Simulation summary

GaPtCa2O6 (space group R-3)
functional: DFT-HSE06
average DOS within approximately ±0.2 eV of the Fermi level: 0.277 states/eV per atom

AlGa3N4 (space group Amm2), [001] axis strained uniaxially by +3%
functional: GFN1-xTB (tight binding)
E_strain: 3.550 meV atom⁻¹
tension-positive uniaxial stress: 3.015 GPa